Simulation summary

| crystal | space group | system | method | remark | result |
|---|---|---|---|---|---|
| amorphous In-Ga-Zn oxide (In:Ga:Zn = 1:3:6) | - | O atom (neighbours Zn at 1.94 Å (which has 4 O), Zn at 1.96 Å (4 O), Zn at 1.97 Å (4 O), In at 2.36 Å (6 O)), defect-free, quenched sample 8 | r2SCAN | not checked against measurements; a learned potential made the glass | initial-state contribution to the O 1s binding energy shift from the average over O atoms in the defect-free film -0.29 eV |
| amorphous InZnO_x (In/Zn = 1/5) | - | nearest metal to an H on metal at interstitial H (charge -1) | LAK on r2SCAN geometries | such values missed their lab check; a learned potential made the glass; some sites aren't minima in HSE06; some sites include a lasting rearrangement of the glass; most sites probably have a lower form | magnitude of the ⁶⁷Zn quadrupole coupling constant C_Q, averaged over 22 sites where the metal is Zn 19.9 MHz; smallest absolute ⁶⁷Zn quadrupole coupling constant C_Q among 22 sites occupied by Zn 8.1 MHz; largest absolute ⁶⁷Zn NQCC (C_Q) of 22 sites with Zn in that position 31.3 MHz; 1σ width of the distribution of zinc-67 quadrupolar coupling (C_Q) magnitudes over 22 Zn sites 6.9 MHz; average absolute quadrupolar coupling constant C_Q of Zn-67, 19 sites bonded to 3 O and 1 H 19.0 MHz; average absolute quadrupolar coupling constant C_Q of Zn-67, 3 sites bonded to 4 O and 1 H 25.8 MHz |
| amorphous InGaO_x (In/Ga = 3/1) | - | O atom (bonded to 4 In at 2.09 to 2.26 Å), defect-free, quenched sample 8 | LAK on r2SCAN geometries | such values missed their lab check; a learned potential made the glass | oxygen-17 quadrupolar coupling C_Q 2.67 MHz |
| N₂O adsorption complex on hydroxylated rutile SnO₂(110) (4.7 terminal OH/nm², 4.7 bridging OH/nm²) | - | coverage 0.78 per nm², intact | rev-vdW-DF2//r2SCAN+rVV10 | not checked against measurements; depends on the slab's thickness | energy of adsorption, negative when adsorption is favorable -0.22 eV |
| reaction Pt(Cp)* + O* → Pt(cyclo[CCHCHCHCH])* + OH* on Pt(111) | - | - | r2SCAN+rVV10//rev-vdW-DF2 | the same calculation in rev-vdW-DF2 missed its lab check | activation barrier with respect to the separately adsorbed reactants 1.19 eV |
| AlAs | F4̄3m | carbon on the arsenic sublattice at the As-core 90° Shockley partial dislocation, Burgers vector 1/6⟨112⟩, line along ⟨110⟩, glide plane (111), core structure: glide set, with the double-period reconstruction, one defect per 16.1 Å of line | HSE06 on r2SCAN geometries | not checked against measurements | most stable charge state at the dislocation core with the Fermi level at mid-gap -1 e; equilibrium charge state q in the bulk for E_F = E_VBM + E_g/2 -1 e |
| HfSiO₄ | I4₁/amd | Si_Hf–V_O center, charge +1, spin 1/2, about Cs symmetry, nucleus: O with 1 Si at 1.63 Å and 2 Hf at 2.20 to 2.23 Å, 1.63 Å from the atom with the most spin | DD-PBE0 on HSE06 geometries | this charge is never the stable one | ¹⁷O Fermi contact term -68.0 MHz; anisotropic ¹⁷O hyperfine coupling constant b (A∥ = a + 2b) -14.7 MHz; nuclear quadrupole coupling constant of ¹⁷O 3.57 MHz; spin-up minus spin-down electron count in the atom's Voronoi cell 0.093 electrons |
| gaseous MnF | - | name: manganese monofluoride | binary-encounter-Bethe (BEB) theory on G0W0 levels//ωB97X-D3(BJ) | not checked against measurements | σ_ion (total, electron impact, 10 eV) 0.252 Å²; σ_ion (total, electron impact, 12 eV) 0.498 Å²; σ_ion (total, electron impact, 15 eV) 1.04 Å²; σ_ion (total, electron impact, 20 eV) 2.09 Å²; σ_ion (total, electron impact, 30 eV) 3.44 Å²; σ_ion (total, electron impact, 50 eV) 4.61 Å² |
| N on Si's site with added H near the interface of pseudomorphic Si0.75Ge0.25 on Si(001) | - | 7.9 Å into the Si0.75Ge0.25 from interface 1 | HSE06 | one site in one model | net spin polarization N↑ − N↓ in charge state +1 1 μ_B; Hirshfeld spin population of the most spin-polarized atom, Ge, charge state +1 0.41 μ_B |
| the transition state in the aqueous oxidation of the Si-B bond of SiH2(OH)-BH3⁻ (a cluster model of boron-doped silicon) by H2O2 with HCl | - | 3 further explicit waters, etchant at 1 mol/L, its parts already together, one-step oxidation; at this point: Si-O forms, B-O forms, Si-B breaks, O-O breaks and H transfer | B3LYP-D4/C-PCM | - | Si–B distance to the leaving group 2.053 Å; magnitude of the unstable-mode frequency 632 1/cm; internuclear distance of the nascent Si–O bond 2.434 Å; angle between the incoming and leaving groups at the reaction center 69 degrees |
| α-Al₂O₃ | - | Ga_Al–La_Al center, charge +2, spin 1, about C1 symmetry, nucleus: Al with 6 O at 1.78 to 2.24 Å, 6.63 Å from the atom with the most spin | HSE06 | the isotropic part lacks core polarization | smallest-magnitude principal value of the ²⁷Al hyperfine tensor -9.58 MHz; ²⁷Al principal hyperfine constant A_ii (middle in magnitude) -9.95 MHz; principal ²⁷Al hyperfine coupling of largest magnitude -10.4 MHz |
| a-Si₃N₄ with 4.3 NH₂/nm² and 4.3 NH/nm² | - | etch step (*N)2SiF2 + HF(g) + H2O(g) → (*N)SiF3 + *NH + H2O(g) (HF breaking the Si-N back bond, with H2O as the proton's relay; once the site has reacted with 1 HF), at the Si that starts bonded to F at 1.59, F at 1.60, N at 1.71 and N at 1.73 Å, whose 1.71 Å bond breaks, 1.16 nm² cell | transition-state theory on r2SCAN+rVV10 | this method missed its lab check on barriers; a proton is already shared or passed in the adsorbed state; its edge-sharing tetrahedra may be unusually reactive; one patch of a glass that a learned potential made; one site of one small amorphous model; the surface is metastable, as it has a lower form | log10 of the elementary-step rate constant in s⁻¹ from the adsorbed state at T = 25 °C -9.8; log10 of the elementary-step rate constant in s⁻¹ from the adsorbed state at T = 250 °C -0.2; log10 of the elementary-step rate constant in s⁻¹ from the adsorbed state at T = 600 °C 4.9 |
| OH-terminated amorphous SiO₂ (4.1 OH/nm²) | - | reaction O-H* + O-GeI3* → (O)2GeI2* + HI (later ligand exchange; following O-H* + GeI4 → O-GeI3* + HI; the grafted Ge is bonded to one O of the surface), 1.45 nm² cell | r2SCAN+rVV10 | one patch of a glass that a learned potential made | zero-point vibrational energy correction to the barrier height -0.05 eV; ZPE contribution to the reaction energy, taken to the separated products -0.15 eV |
| clean Re(0001) | - | ordered monolayer of the phosphonic acid C4H11O3P (R-PO(OH)2 → RPO3H* + ½ H2, R = butyl), 4.36 molecules per nm², 2 per cell | rev-vdW-DF2 | not checked against measurements | ΔE_rxn per molecule (vs uncoated surface + gas, negative if favourable) -2.53 eV; areal reaction energy ΔE/A (uncoated surface and gas as reference, ΔE < 0 favorable) -11.0 eV/nm²; work function of the bare surface 5.28 eV |
| gas-phase reaction Si(CH₃)₂(OCH₃)₂ + CH₃OH → Si(CH₃)(OCH₃)₃ + CH₄ | - | - | PW6B95-D3(BJ)//ωB97X-D3(BJ) | the same calculation in ωB97M-V missed its lab check on activation energies | activation enthalpy at 298 K relative to the separated reactants on the singlet surface 160.7 kJ mol⁻¹ |
| HfO₂(1̄11) (monoclinic), bare then modified, O ⟶ 2 Br at 3.1 nm⁻² | - | recoil ejection of HfBr2 from the surface, kick along the outward normal to the group HfBr2 as a whole with ligands that it shared with its neighbours, which has 4 Hf-O and 3 Br-Hf bonds to the surface and whose Hf lies 2.50 Å below the highest atom, 1.31 nm² cell at 0 K | r2SCAN+rVV10 on r2SCAN geometries | not checked against measurements | energy required to fully detach neutral HfBr₂ without re-optimisation of either fragment 19.78 eV |